Simulation summary

compound; space group; case; method; remark; result
TaAl; P63/mmc; (10-10) surface, 12.6 Å film; DFT-PBEsol; -; electronic DOS in a window of about ±0.2 eV centered on the Fermi energy 0.607 states/eV per atom
MnFe7; I4/mmm; (100) surface, 5.9 Å film; MACE-MPA-0 (machine-learned potential); -; surface formation energy 2.47 J/m²
Ag2PtBa4; C2/m, monoclinic; (110) surface, 4.5-Å-thick slab; DFT-r2SCAN; -; surface formation energy 0.54 J/m²
Hf3Sb; P1, triclinic; Bi_Sb, site fraction 1/8; HSEsol; -; electronic DOS in a window of about ±0.4 eV centered on the Fermi energy 0.471 states/eV per atom
BiAlCd2O6; R3, rhombohedral; neutral Va_Cd (site 1 of 2), 40-atom host supercell; HLE16; -; "total spin moment per cell 2 μB; maximum local spin moment 0.295 μB"
Ni4Ir; -; (100) film, around 8 Å thick, {310} surface in the parent cubic setting; DFT-HSE06; doubtful; work function φ 4.50 eV
Ga2Pt9Y; P4/mmm, tetragonal; neutral Va_Pt (site 4 of 4), 24-atom host supercell; r2SCAN+SOC; -; electronic DOS in a window of about ±0.4 eV centered on the Fermi energy 0.561 states/eV per atom
PdSr3Ba; I4mm, tetragonal; -; DFT-HSE06; -; electronic DOS in a window of about ±0.2 eV centered on the Fermi energy 0.598 states/eV per atom
cadmium diarsenide; P41212, tetragonal; (001) surface, 15.4-Å-thick slab; DFT-HSE06; -; surface formation energy 0.31 J/m²
Co4HgCu3S8; R-3m, rhombohedral; -; PET-OMat-S (machine-learned potential); -; bulk modulus B 92 GPa
Pd6SnTe2; P-62m; -; SevenNet-l3i5 (machine-learned potential); -; "G_VRH 19.32 GPa; E_Hill 55.24 GPa; elastic stiffness c11 184.5 GPa; elastic stiffness c12 140.9 GPa; elastic stiffness c13 117.8 GPa; elastic stiffness c33 125.0 GPa"
CdC4N2H4Cl2; C2/m, monoclinic; (100) surface, 5.8-Å-thick slab; DFT (LDA); -; computed lowest direct band-gap energy E_dir 2.151 eV
In5Al7Fe9; P1, triclinic; -; DFT-HSE06; -; net spin moment 1.03 μB per atom
tetragonal silver indium selenide; -; (110) surface, 8.6-Å-thick slab; WC; -; electron affinity (EA) 4.61 eV
ThCr2Si2-type BaRu2As2; I4/mmm; neutral Ru-on-As antisite, 25-atom cell, from the pure elements; PET-MAD-S 1.6 (machine-learned potential); -; formation energy 4.08 eV
Pt3ZrMg2; P-3m1, trigonal; neutral Va_Mg (site 1 of 3), 36-atom host supercell, chemical potentials taken from the elemental phases; DFT-PBEsol; -; formation energy 2.88 eV